First-principles data

When Tl2NpCl6 [P21/c] is calculated with r2SCAN+U, the heat of formation is -1.74 eV atom⁻¹. We ran r2SCAN meta-GGA on Mn2Al [I4/mmm] and found that its G is 76.3 GPa, its Young modulus is 177 GPa, its lateral contraction ratio ν is 0.16, its ρ is 5.61 g/cc, its bulk modulus −V(∂P/∂V) is 86.5 GPa and its A^U is 0.84. When Mg(BC4N4)2·2H2O [I-42d] is calculated with r2SCAN+rVV10, the heat of formation is -0.22 eV atom⁻¹. When Al2 Ga5 Mg2 [P-1] is calculated with r2SCAN meta-GGA, the interband contribution to ε2 at 3 eV is 13 and the interband contribution to ε2 at 5 eV is 2.2. When Ba2 La2 O13 Si4 [P-1] is calculated with r2SCAN meta-GGA, the second-order elastic constant C44 is 64.9 GPa, the second-order elastic constant C55 is 43.7 GPa, the second-order elastic constant C66 is 32.1 GPa, the second-order elastic constant C14 is 12.8 GPa, the second-order elastic constant C15 is 2.1 GPa and the second-order elastic constant C16 is 10.2 GPa. When C1 Na3 Ni1 O7 P1 [P21/m] is calculated with r2SCAN+U, the principal component of the electric field gradient at the nickel site is 2.62 ×10²¹ V/m², the ηQ(Ni) is 0.32, the size of the Ni NMR quadrupolar coupling CQ is 10.3 MHz, the highest zero-field quadrupole resonance frequency of the Ni nuclei is 5.23 MHz, the principal component of the electric field gradient at the carbon site is 3.00 ×10²¹ V/m² and the ηQ(C) is 0.06. When Ca1 Rh2 Ti2 [I4/mmm] is calculated with r2SCAN meta-GGA, the reflection dip wavelength λ_dip is 520 nm and the reflectivity at the dip is 41 %. When As2 Cu1 Mg1 O7 [P21/c] is calculated with r2SCAN+U, the occupation n_3d per Cu atom is 9.2, the DOS-weighted average of E − E_VBM over occupied Cu 3d states is -2.90 eV, the occupation n_4s per As atom is 0.5, the DOS-weighted average of E − E_VBM over occupied As 4s states is -8.86 eV, the occupation n_4p per As atom is 1.2 and the DOS-weighted average of E − E_VBM over occupied As 4p states is -4.91 eV. When P7 Sr1 [P21/c] is calculated with r2SCAN + spin-orbit coupling, the valence-band spin splitting is 0.00 meV, the valence-band linear Rashba/Dresselhaus spin-splitting coefficient is 0.00 eV Å, the conduction-band spin splitting Δc is 0.00 meV and the spin-splitting parameter α of the conduction band is 0.00 eV Å. We ran r2SCAN+rVV10 on Sb-121 Moessbauer spectrometry of F6 I1 S6 Sb1 [P2/c] and found that its Sb IS vs. InSb is 9.91 mm/s, its quadrupole coupling eQV_zz at the Sb site is 0.60 mm/s, its principal component of the electric field gradient at the antimony site is -1.37 ×10²¹ V/m² and its ηQ(Sb) is 0.67. We ran r2SCAN meta-GGA on Cu1 F8 Li2 Pb1 [Cmmm] and found that its electron band mass is 1.30 m0. We ran r2SCAN meta-GGA on Ga1 Li4 [R-3m] and found that its interband contribution to ε2 at 3 eV is 6.8 and its interband contribution to ε2 at 5 eV is 2.9.